Calculated properties

At the revPBE level, the (11-20) ZrSiC2 surface in P63mc (slab thickness = 6.6 Å) (remark: doubtful: it includes the strain energy of another functional's geometry) shows a γ_surf of 1.1 J/m².